DFT results

According to SevenNet-l3i5 (machine-learned potential), orthorhombic Pb2SiGe3 (Imm2, no. 44) has a volume of 29.1 Å3/atom. According to LDA, rhombohedral Ca2PCl (R-3m, no. 166) has a harmonic average of the effective mass of holes over crystal directions of 0.651 m₀, a Hill-averaged shear modulus GH of 27.36 GPa, an E_Hill of 67.98 GPa, an elastic tensor component C11 of 89.40 GPa and an elastic tensor component C12 of 27.78 GPa. At the r2SCAN level, orthorhombic Sr3BrCl5 (Amm2, no. 38) shows a volume of 27.3 Å3/atom. According to r2SCAN, trigonal Sn3C3Si2 (P3m1, no. 156) (remark: without LO-TO splitting) has a highest phonon wavenumber at q = 0 (without LO–TO splitting) of 635 cm^-1. According to r2SCAN-L, rhombohedral intermetallic NbMo4 (R-3m, no. 166) has a volume of 16.2 Å3/atom. At the PET-MAD-S 1.6 (machine-learned potential) level, TaWMo2N4 (Pmm2) shows a volume of 10.3 Å3/atom. According to rVV10, tetragonal GaSbOS2 (P4/nmm, no. 129) has a volume of 19.6 Å3/atom. According to MACE-MPA-0 (machine-learned potential), rhombohedral titanium gallium carbide Ti2GaC (R3m, no. 160) has a Hill-averaged shear modulus GH of 85.38 GPa, an E_Hill of 212.9 GPa, an elastic tensor component C11 of 262.0 GPa, an elastic tensor component C12 of 93.40 GPa, an elastic tensor component C13 of 76.04 GPa and an elastic tensor component C33 of 247.1 GPa. At the rVV10 level, rhombohedral WSnS2Se2 (R3m, no. 160) shows a volume of 22.4 Å3/atom. According to r2SCAN+rVV10, monoclinic magnesium molybdenum selenide MgMoSe4 (C2/c, no. 15) (+3% biaxial strain in the (010) plane) has a volume of 25.2 Å3/atom. According to LDA, Ag2NaInI4 (P2/m) has an effective mass of electrons of 0.29 m₀. At the PBEsol+SOC level, orthorhombic intermetallic Ta2FeCoNi4 (Cmmm, no. 65) shows a DOS near EF (about ±0.2 eV) of 0.920 states/eV per atom, a largest on-site spin moment of 1.619 μ_B and a magnitude of the largest atomic orbital magnetic moment of 0.071 μ_B.